Simulation summary

Calculations on Ni on Ga's site in β-Ga2O3 [C2/m] (on the Ga site with 6 O neighbours at a mean 2.00 Å, net spin 1 μB at charge 0 and 2 μB at charge -1) with HISS (remark: a lower electronic state was found; the host also self-traps holes; such barriers missed their lab check, and real ones can be far lower) yield a ΔE_b for h⁺ capture (Marcus), initial charge state -1 of 0.10 eV.
Calculations on (Si, Ti) co-doped monoclinic HfO2 (P21/c) with 3.12% Si and 3.12% Ti on the cation sites (σ = 0, single SQS configuration, Hf30SiTiO64) with HSE06 hybrid DFT yield an ε_r^S (static, mean) of 17.7, a lowest principal low-frequency permittivity at constant strain, electronic plus ionic of 14.8, an intermediate principal static dielectric constant at constant strain of 17.9 and a largest eigenvalue of the static dielectric tensor at fixed strain of 20.4.
Calculations on the oxidative attack of H2O2 on the Si–Si bond of Si(OH)F2–SiH3 (a cluster representing silicon) in water (explicit solvation by 3 extra waters, 1 molar etchant, oxidation in more than one elementary step) with r2SCAN-D4/SMD//B3LYP-D4 (remark: this method missed its lab check; the change with temperature is unreliable) yield a per-bond log10 TST rate (rate in s⁻¹) for 1 M etchant at T = 80 °C of 6.7.
With B2GP-PLYP-D3(BJ)//ωB97X-D3(BJ), we obtain for gaseous RuOCl2 (name: dichlorooxoruthenium) (remark: not checked against measurements; a ground state's spin is unsure; spin-contaminated) a vertical IE of 10.08 eV and an adiabatic IE of 9.97 eV.